First-principles data

crystal  symmetry  case  functional  remark  result
CdSnS2  R3m  +1.5% [1-100] uniaxial strain, lateral dimensions fixed  PBE+D3(BJ)  -  hole effective mass (harmonic mean over directions) 0.469 m_e; strain energy E_s 0.680 meV per atom; applied uniaxial stress (σ > 0 for tension) 0.726 GPa
Tl2CO3  C2/m  under biaxial strain of +4.5% in the (010) plane  DFT-r2SCAN  doubtful  hole effective mass (harmonic mean over directions) 2.229 m_e
rock-salt CaSe  Fm-3m  -  DFT-PBEsol  -  hole effective mass (harmonic mean over directions) 0.390 m_e
Th2N2BrCl  P21/m  +3% (001) biaxial strain, out-of-plane dimension fixed  DFT-r2SCAN  doubtful  hole effective mass (harmonic mean over directions) 1.147 m_e
HfTi3O8  C2/m  uniaxial strain ∥ [001]: +1.5%  DFT-r2SCAN  -  hole effective mass (harmonic mean over directions) 2.785 m_e; strain energy E_s 1.205 meV per atom; applied uniaxial stress (σ > 0 for tension) 2.390 GPa
Ag3PS4  Pmn21  -  DFT (LDA)  -  hole effective mass (harmonic mean over directions) 0.894 m_e
La2ScAlS6  P4/mmm  -  DFT-r2SCAN  -  hole effective mass (harmonic mean over directions) 0.500 m_e
GaIn5P3As3  P3m1  -  DFT-r2SCAN  -  hole effective mass (harmonic mean over directions) 0.114 m_e